{"formula": "AuAgLa", "sg": "P-6m2", "xc": "DFT-r2SCAN", "field gradient Vzz (La) [×10²¹ V/m²]": 3.92, "field gradient's asymmetry (La)": 0.00, "quadrupole coupling size (La) [MHz]": 19.5, "highest NQR line (La) [MHz]": 4.19, "field gradient Vzz (Ag) [×10²¹ V/m²]": 13.6, "field gradient's asymmetry (Ag)": 0.00}
{"formula": "Pt6IrNi5", "sg": "Immm", "xc": "DFT-r2SCAN", "site moments (Ir) [μB]": 0.65}
{"formula": "KRbSiSeS2", "sg": "C2/m", "xc": "r2SCAN + SOC", "valence spin splitting [meV]": 0.00, "valence spin splitting coefficient α [eV Å]": 0.00, "conduction spin splitting [meV]": 0.00, "conduction spin splitting coefficient α [eV Å]": 0.00}
{"formula": "Au6BaSb2", "sg": "P4/mmm", "xc": "DFT-r2SCAN", "electrons per atom (filled shells, Sb 5p)": 3.9, "band centre from the Fermi level (filled shells, Sb 5p) [eV]": -3.54}
{"formula": "Ba4OSe3", "sg": "Pmm2", "xc": "r2SCAN+rVV10", "formation energy [eV per atom]": -2.38}
{"formula": "PdNi2Se4", "sg": "P-1", "xc": "DFT-r2SCAN", "interband ε2 (0.5 eV)": 62, "interband ε2 (0.75 eV)": 46, "interband ε2 (1 eV)": 38, "interband ε2 (1.25 eV)": 29, "interband ε2 (1.5 eV)": 24, "interband ε2 (2 eV)": 17}
{"formula": "SnBa2As2", "sg": "P21/c", "xc": "r2SCAN+rVV10", "elastic constant (C46) [GPa]": -7.1}
{"formula": "Tl5Te2Br", "sg": "I4/mcm", "xc": "r2SCAN+rVV10", "nearest neighbours (Tl–Te) [Å]": 3.20, "nearest neighbours (Tl–Br) [Å]": 3.23}
{"formula": "RhMgTe", "sg": "F-43m", "xc": "DFT-r2SCAN", "states at the Fermi level per eV per atom of its element (Rh 4d)": 0.75, "states at the Fermi level per eV per atom of its element (Te 5s)": 0.050, "states at the Fermi level per eV per atom of its element (Te 5p)": 0.47}
{"formula": "C18H10CuN4O4", "sg": "P-1", "xc": "r2SCAN+rVV10", "formation energy [eV per atom]": -0.16}
{"formula": "UMgRb2Te4", "sg": "P2/m", "xc": "r2SCAN+rVV10", "mean Bader basin volume (Rb) [Å³]": 29.8, "mean Bader basin volume (Mg) [Å³]": 7.3, "mean Bader basin volume (U) [Å³]": 23.0, "mean Bader basin volume (Te) [Å³]": 49.7}
{"formula": "Cu3LaS3", "sg": "R-3", "xc": "DFT-r2SCAN", "theoretical least direct gap [eV]": 1.68}
{"formula": "Co2CaB2N", "sg": "I4/mmm", "xc": "DFT-r2SCAN", "states at the Fermi level per eV per atom of its element (Ca 3d)": 0.089, "states at the Fermi level per eV per atom of its element (Co 3d)": 0.96, "states at the Fermi level per eV per atom of its element (B 2p)": 0.063, "states at the Fermi level per eV per atom of its element (N 2p)": 0.052}
{"formula": "MoWSr2O6", "sg": "P21/c", "xc": "r2SCAN+U", "electron mass (at 4° from the normal to the ab plane) [m_e]": 1.7, "electron mass (along b) [m_e]": 5.2, "electron mass (at 4° from a) [m_e]": 5.8}
{"formula": "zincblende HgTe", "xc": "r2SCAN+rVV10", "permittivity at 633 nm (ε1)": 11, "permittivity at 633 nm (ε2)": 14}
{"formula": "C4H12N4O6", "sg": "C2/c", "xc": "DFT-HSE06", "theoretical least direct gap [eV]": 5.49, "theoretical band gap with spin-orbit coupling [eV]": 5.41}
{"formula": "Be13Eu", "sg": "Fm-3c", "case": "Eu-151 Moessbauer spectrometry", "xc": "DFT-r2SCAN", "isomer shift against EuF3 (Eu) [mm/s]": -4.9, "quadrupole coupling (Eu) [mm/s]": 0.00}
{"formula": "InNi8La3", "sg": "R3m", "xc": "DFT-r2SCAN", "elastic constant (C11) [GPa]": 167, "elastic constant (C12) [GPa]": 96.3, "elastic constant (C13) [GPa]": 86.2, "elastic constant (C33) [GPa]": 177, "elastic constant (C44) [GPa]": 31.8, "elastic constant (C14) [GPa]": -7.3}
{"formula": "Np2Ce2N7", "sg": "Fd-3m", "xc": "DFT-r2SCAN", "nearest neighbours (Np–N) [Å]": 2.11, "nearest neighbours (Ce–N) [Å]": 2.32}
{"formula": "Sn4Au3MgLa2", "sg": "P-4m2", "xc": "DFT-r2SCAN", "quadrupole coupling size (Mg) [MHz]": 5.74, "highest NQR line (Mg) [MHz]": 1.72}
{"formula": "La2YAu3", "sg": "Cmmm", "xc": "DFT-r2SCAN", "states at Fermi level with spin-orbit coupling [per eV per atom]": 0.69}
{"formula": "Au3Pd4YO12", "sg": "Im-3", "xc": "DFT-r2SCAN", "unscreened plasma energy of free electrons [eV]": 3.38, "sunlight absorbed by an opaque piece [%]": 60, "daylight through a 10 nm film [%]": 44, "mean interband ε2 from 800 to 2500 nm": 7.6}
{"formula": "InLiRbBr3", "sg": "P21/m", "xc": "r2SCAN + SOC", "r2SCAN gap with the coupling [eV]": 3.33}
{"formula": "UHBr6", "sg": "P-1", "xc": "r2SCAN+rVV10", "electrons per atom (filled shells, U 6d)": 2.5, "electrons per atom (filled shells, U 5f)": 2.8, "band centre from the valence band top (filled shells, U 5f) [eV]": -0.83, "electrons per atom (filled shells, H 1s)": 0.6, "band centre from the valence band top (filled shells, H 1s) [eV]": -5.66, "electrons per atom (filled shells, Br 4p)": 5.1}
{"formula": "Hf5Sn4", "sg": "P63/mcm", "xc": "DFT-r2SCAN", "nearest neighbours (Hf–Sn) [Å]": 2.86, "nearest neighbours (Hf–Hf) [Å]": 2.94}
{"formula": "Hf4Fe4Si7", "sg": "I4/mmm", "xc": "DFT-r2SCAN", "electrons per atom (filled shells, Hf 5d)": 3.3, "band centre from the Fermi level (filled shells, Hf 5d) [eV]": -2.88, "electrons per atom (filled shells, Fe 3d)": 7.0, "band centre from the Fermi level (filled shells, Fe 3d) [eV]": -2.52, "electrons per atom (filled shells, Si 3p)": 2.9, "band centre from the Fermi level (filled shells, Si 3p) [eV]": -4.17}
{"formula": "Hf3Te4", "sg": "P63/m", "xc": "r2SCAN+rVV10", "bulk modulus [GPa]": 56}
{"formula": "EuCO3F", "sg": "C2", "xc": "DFT-r2SCAN", "density [g/cm³]": 5.54}
{"formula": "Pt2Rh3Nb3", "sg": "Pmmm", "xc": "DFT-r2SCAN", "absorption of a small sphere in water (400 to 700 nm) [μm²/μm³]": 8.9, "absorption of a small sphere in water (700 to 1350 nm) [μm²/μm³]": 2.8}
{"formula": "BaBiSe2O6Cl", "sg": "Cmc21", "xc": "DFT-r2SCAN", "field gradient Vzz (Ba) [×10²¹ V/m²]": -7.73, "field gradient's asymmetry (Ba)": 0.63, "quadrupole coupling size (Ba) [MHz]": 44.1, "highest NQR line (Ba) [MHz]": 23.4, "field gradient Vzz (Bi) [×10²¹ V/m²]": -12.4, "field gradient's asymmetry (Bi)": 0.61}
{"formula": "Gd2S3-type Sc2O3", "xc": "DFT-r2SCAN", "electrons per atom (filled shells, Sc 3d)": 1.2, "band centre from the valence band top (filled shells, Sc 3d) [eV]": -2.72, "electrons per atom (filled shells, O 2p)": 5.0, "band centre from the valence band top (filled shells, O 2p) [eV]": -2.27}
{"formula": "Sn3CaTe4", "sg": "I4/mmm", "xc": "r2SCAN+rVV10", "gap slope with pressure [meV/GPa]": -61.0, "theoretical gap slope with log volume [eV]": 2.78, "theoretical least direct gap slope with log volume [eV]": 2.78, "hydrostatic bulk modulus [GPa]": 45.6}